PBEsol run on UCu4Al8 (I4/mmm), neutral U-on-Al antisite (12-fold site), 26-atom cell, from the pure elements finished: E_f = 2.01 eV
PBEsol run on In4SiS4 (Cc, #9) finished: theoretical max. energy gap near EF = 0.598 eV, theoretical energy of the lowest unoccupied state relative to the highest occupied state = 0.598 eV
GAM run on CsHPtF6 (C2, #5), neutral fluorine self-interstitial, 36-atom cell, chemical potentials of the pure elements (remark: doubtful: it includes the strain energy of another functional's geometry) finished: E_f = -0.67 eV
vdW-DF-C09 run on Al2C (P63/mmc) finished: ΔHf = -0.03 eV/atom
PBEsol run on PdNiGe2 (P21/m) finished: mean density of states in a window of roughly ±0.4 eV centred on EF = 0.325 states/eV per atom
PBEsol run on Zr2ZnN (P63/mmc, #194), neutral zinc-site vacancy, 32-atom cell, chemical potentials of the pure elements finished: E_f = 2.11 eV
HSE06 run on BaAgVTe3 (P21/m, #11) finished: max. atomic spin moment ms = 2.206 Bohr magnetons
PBEsol run on IrRh4 (I4/m), (110) surface, 12.7 Å film finished: work function = 4.70 eV
LDA run on Fe4Co3Pd (I4/mmm, #139) finished: mean density of states in a window of roughly ±0.4 eV centred on EF = 1.055 states/eV per atom, spin polarisation of the electronic states near the Fermi level = -50.45 %, max. atomic spin moment ms = 2.646 Bohr magnetons
PBEsol run on HgPb2Br4 (C2/m, #12), neutral lead-site vacancy, 35-atom cell, chemical potentials of the pure elements finished: E_f = 1.51 eV
r2SCAN run on CrIr5 (Amm2), neutral Ir vacancy (site 2 of 5), 36-atom cell finished: mean density of states in a window of roughly ±0.4 eV centred on EF = 0.896 states/eV per atom
PET-MAD-S 1.6 (machine-learned potential) run on Rb2CdFCl3 (Immm) (remark: without LO-TO splitting) finished: top zone-centre optical mode = 388 cm^-1
r²SCAN+SOC run on Ca6Au5Cu (Cmmm, #65), neutral calcium-on-gold antisite (site 1 of 3), 36-atom cell, chemical potentials of the pure elements (remark: doubtful: it includes the strain energy of another functional's geometry) finished: E_f = 1.93 eV
r2SCAN run on Sc4GaN5 (Immm), (001) surface, 7.8 Å film finished: ionisation energy = 3.26 eV
SOGGA run on Ba2Bi2S5(110) (C2/m, #12), d_slab = 9.7 Å finished: EA = 2.43 eV
HSE06 run on HoFe3C2 (P6/mmm) finished: mean density of states in a window of roughly ±0.4 eV centred on EF = 0.480 states/eV per atom, spin polarisation of the electronic states near the Fermi level = -61.20 %, max. atomic spin moment ms = 3.529 Bohr magnetons
TM run on PtSTe(001) (P21/m, #11), d_slab = 13.4 Å finished: work function = 4.69 eV
HSE06 run on Sc2RuNi (Fm-3m), Lu substituting for Sc, 1 in 16 finished: mean density of states in a window of roughly ±0.4 eV centred on EF = 0.327 states/eV per atom
BLYP run on Co8Al (I4/mmm), (100) surface, 11.1 Å film finished: magnetic moment = 1.36 μB/atom
r²SCAN+rVV10 run on Co2Ni3Cu(0001) (P-3m1, #164), d_slab = 12.1 Å finished: mean density of states in a window of roughly ±0.2 eV centred on EF = 0.936 states/eV per atom, spin polarisation of the electronic states near the Fermi level = -64.66 %, max. atomic spin moment ms = 1.988 Bohr magnetons
PET-MAD-S 1.6 (machine-learned potential) run on Mg3Au2In (Pmc21, #26) finished: lowest zone-center optical phonon frequency (negative if imaginary) = 37.78 cm^-1
PET-OMat-S (machine-learned potential) run on Mg5Ni (P4/mmm, #123) finished: bulk modulus K = 43 GPa
PBEsol run on TiS2, chlorine-on-sulfur substitution in a sheet, 1 out of 24 finished: work function = 5.60 eV
r2SCAN run on Rh4Al(110) (I4/m, #87), d_slab = 4.2 Å finished: ⟨dNN⟩ = 2.546 Å, film thickness measured between the outermost atomic centers = 2.994 Å, shortest nearest-neighbor distance = 2.537 Å
AM05 run on Ba5Mg4In4(101) (C2/m, #12), d_slab = 9.4 Å (remark: doubtful: the cells may differ in a second way, such as a distortion that only some of them made, so their differences needn't come from the stated change) finished: mean density of states in a window of roughly ±0.2 eV centred on EF = 0.599 states/eV per atom
r2SCAN run on TaNbIn (I4mm) finished: mean density of states in a window of roughly ±0.4 eV centred on EF = 0.736 states/eV per atom
TASK run on Ta3NbV(010) (C2/m, #12), d_slab = 9.1 Å finished: work function = 4.52 eV
MACE-MPA-0 (machine-learned potential) run on V9Te8 (P1, #1) finished: ΔHf = -0.31 eV/atom
MACE-MPA-0 (machine-learned potential) run on Ti5In2 (C2/m, #12), thallium-on-indium substitution, 1 out of 8 finished: substitutional energy = 0.55 eV
N12 run on Sc4Zr (I4/m, #87) finished: theoretical energy gap = 0.00 eV
LDA run on Ga4B2P4SbAs (C222, #21) (remark: doubtful: it includes the strain energy of another functional's geometry) finished: Ga2BP2As–Ga2BP2Sb mixing energy (I-4m2 endmembers as reference) = 4.881 meV per atom
HSE06 run on Ca3Ni2Sn4 (C2/m, #12), gallium-on-tin substitution (9-fold site), 1 out of 16 finished: mean density of states in a window of roughly ±0.4 eV centred on EF = 0.373 states/eV per atom